DFT results

- α-cristobalite SiO2(101) with 4.9 single silanols per nm², reaction O-Ru(EtCp)* + H2O → O-Ru(OH)* + EtCpH (co-reactant's ligand exchange; following O-H* + Ru(EtCp)(dmpd) → O-Ru(EtCp)* + Hdmpd; the grafted Ru is bonded to one O and one OH of the surface; dmpd = 2,4-dimethylpentadienyl), 1.63 nm² cell: rev-vdW-DF2//r2SCAN+rVV10 (remark: r2SCAN+rVV10 missed its lab check on barriers; a lower path may exist; a spin crossing wasn't calculated) activation barrier from the adsorbed state 0.94 eV, ETS relative to separated reactants 0.07 eV, reverse barrier from an intermediate 0.31 eV, energetic span of the reaction path, desorption included (largest rise from any state to a later one) 3.96 eV
- chlorine-passivated silicon (001) 2×1 surface at −1.5% strain parallel to the surface, reaction SiH4(g) + Cl* → H* + SiH3Cl(g) (exchange with a surface group; the two bonds swap partners) at a surface Si atom, surface supercell of 2.29 nm²: rev-vdW-DF2//r2SCAN+rVV10 (remark: not checked against measurements) activation barrier from the adsorbed state 1.55 eV, ETS relative to separated reactants 1.42 eV, reverse barrier from the adsorbed products 1.21 eV